crystal; functional; ideal work of separation (W_sep) [J/m^2]; minimum interfacial distance [Å]; contact potential difference Φ(Co2Al9) − Φ(WC) [eV]
P21/c Co2Al9(001) on P-6m2 WC(10-10); r2SCAN+rVV10; 3.90; 1.97; -1.09